DFT results

| formula | symmetry | system | functional | result |
|---|---|---|---|---|
| FeBiSbF8 | Cm | - | HSE06 | calculated band gap 3.48 eV |
| CdZnSe2 | Pmn21 | point defect V_Se (q = 0) (next to 3 Cd and 1 Zn), 32-atom cell, from the pure elements | MACE-MPA-0 (machine-learned potential) | formation energy 2.41 eV |